[r²SCAN+rVV10] BaMgSnTe3 (P2_1/m, #11): valence-band separation E_v1 − E_v2 = 0.22 eV
[r2SCAN] Ca3Ni2Ge8 (Cmmm, #65): number of electrons in occupied 3d states per Ni atom = 8.9, band center ε_3d − E_F of occupied Ni states = -2.31 eV, number of electrons in occupied 4s states per Ge atom = 1.5, band center ε_4s − E_F of occupied Ge states = -8.62 eV, number of electrons in occupied 4p states per Ge atom = 3.0, band center ε_4p − E_F of occupied Ge states = -3.60 eV
[r²SCAN+rVV10] Ba5RhBi2 (Pbam, #55): C44 = 23.3 GPa, C55 = 16.1 GPa, C66 = 14.7 GPa
[r2SCAN] Gd3SbO7 (Cmcm): magnitude of the Gd spin magnetic moment with spin-orbit coupling = 6.81 μB
[r2SCAN] Ba5Pd2Zn5 (C2/m, #12): interband ε_2 at 0.5 eV = 56, interband ε_2 at 0.75 eV = 43, interband ε_2 at 1 eV = 31, interband ε_2 at 1.25 eV = 23, interband ε_2 at 1.5 eV = 19, interband ε_2 at 2 eV = 9.2
[r²SCAN with spin–orbit coupling] Cs2BaSnO4 (I-4, #82): SOC-induced valence-band spin splitting = 46 meV, linear-in-k valence-band spin-splitting parameter = 0.18 eV Å, conduction-band spin splitting = 0.00 meV
[r²SCAN+rVV10] C15H12CdN4O4 (P-1, #2): mean atoms-in-molecules (AIM) charge on Cd = 1.36 e, mean atoms-in-molecules (AIM) charge on C = 0.50 e, mean atoms-in-molecules (AIM) charge on O = -1.26 e, mean atoms-in-molecules (AIM) charge on N = -1.32 e, mean atoms-in-molecules (AIM) charge on H = 0.12 e
[r2SCAN] CrMn4Ga (C2/m, #12): C44 = 93.7 GPa, C55 = 66.8 GPa, C66 = 88.8 GPa, C15 = -28.5 GPa, C25 = 1.6 GPa, C35 = 27.7 GPa
[r2SCAN] hexagonal perovskite Ba3DyRu2O9: formation energy per atom = -2.53 eV/atom
[r²SCAN+U] Zn2Co3O8 (P63mc): ab-plane effective electron mass = 7.4 m_0
[r2SCAN] Sc3PtSi3 (C2/m, #12): 450 nm reflectance = 46 %, 550 nm reflectance = 45 %, 633 nm reflectance = 46 %, 650 nm reflectance = 46 %
[r²SCAN+rVV10] C2H2Cl2Cu2N3 (Pnna, #52): C11 = 50.1 GPa, C12 = 23.4 GPa, C13 = 25.2 GPa, C22 = 51.7 GPa, C23 = 24.2 GPa, C33 = 68.5 GPa